First-principles data

Ga2AlAs2Sb (#8), neutral antisite As on the Al sublattice (site 1 of 2), 36-atom supercell; PBE; mean outward relaxation of the nearest neighbours around the defect: 0.118 Å; maximum host-atom displacement Δr_max: 0.172 Å
Sc2InAlN4 (#10), Mn on the Sc site (site 1 of 2), at a (001) biaxial strain of -0.5% (ordered structure's axes), site fraction 1/8; HSE06; theoretical energy of the lowest unoccupied state relative to the highest occupied state: 1.481 eV; net μ_spin per cell: 2 μB; max. atomic spin moment ms: 2.038 μB
HfSn2SSe5 (#8); PET-OMat-S+D3(BJ) (machine-learned potential); isotropic shear modulus μ (Hill approximation): 18.90 GPa; VRH Young's modulus: 48.16 GPa
zinc-blende gallium phosphide (#216), Sb on the P site, 1-in-16 replacement; HSE06@PBE; theoretical widest gap in the density of states around EF: 1.983 eV; theoretical energy of the lowest unoccupied state relative to the highest occupied state: 1.983 eV [observed: GaP (F-43m): band gap = 2.24 eV (p-type)]
YSc2N3 (#71); PBE; enthalpy of formation: -1.8 eV atom⁻¹
ordered NiGe0.5Si0.5 (#26); PBE (remark: without LO-TO splitting); top zone-centre optical mode: 366 cm-1
ilmenite-type ZnTiO3 (R-3); r2SCAN; V/N: 10 Å^3/atom
Cu3In2GaS3Se3 (#157); PW91; N(E) within ~0.4 eV of EF: 0.222 states/eV per atom
CdMgZn2O4 (#38); PBEsol; polycrystalline P-wave velocity: 5.411 km s⁻¹; transverse acoustic velocity vT in polycrystalline form: 2.300 km s⁻¹; θD from elastic constants: 325.3 K
tetragonal cesium superoxide (#139), (0 0 1) face, 10.7 Å slab; PBEsol; mean NN distance: 1.855 Å; film thickness measured between the outermost atomic centers: 8.404 Å; shortest interatomic distance: 1.340 Å
GeS2 (germanium disulfide) (#137), nanosheet, 4L; r2SCAN+rVV10; VBM depth below vacuum: 5.9 eV
Al3InP2As2 (Pm); PET-OMat-S (machine-learned potential); isotropic shear modulus μ (Hill approximation): 38.80 GPa; VRH Young's modulus: 97.99 GPa; energy of mixing ΔE_mix (reference states: In2PAs and Al2PAs, both in space group Pmn21): 9.168 meV per atom
Ni3Sn (P63/mmc), neutral Ni-on-Sn antisite, 24-atom cell; PBEsol; mean outward relaxation of the nearest neighbours around the defect: -0.071 Å; maximum host-atom displacement Δr_max: 0.080 Å
CoNi3Si8 (#221); PBE; N(E) within ~0.4 eV of EF: 0.215 states/eV per atom
YAgSe2 (#156), (11-20) face, 8.3 Å slab; HSE06@PBE; VBM depth below vacuum: 5.8 eV
NaBiO2 (#11), (0 0 1) face, 6.5 Å slab; PBE (remark: doubtful: the cells may differ in a second way, such as a distortion that only some of them made, so their differences needn't come from the stated change); electron affinity χ: 2.2 eV